PBEsol+SOC run on zinc-blende manganese(II) telluride, at the lattice parameters of MgTe finished: maximum local spin moment = 4.362 Bohr magnetons, maximum absolute site-resolved orbital moment m_orb = 0.023 Bohr magnetons; vs experimental value: unstrained MnTe (NiAs type, P63/mmc): ordered moment = 5 μB (for Mn)
BLYP+D3 run on α-O (C2/m), at 3 GPa finished: maximum local spin moment = 1.000 Bohr magnetons
HSE06 hybrid DFT run on VCrPt4 (Pmmm), -3% uniaxial strain along [010] (remark: doubtful: the cells may be in different spin or electronic states, so their differences needn't come from the stated change) finished: maximum local spin moment = 3.286 Bohr magnetons, strain energy per atom = 3.659 meV per atom, uniaxial normal stress (compression negative) = -0.943 GPa
r²SCAN+rVV10 run on rhombohedral RuLi₂Br₆ (R3̄, rhombohedral) finished: maximum local spin moment = 1.436 Bohr magnetons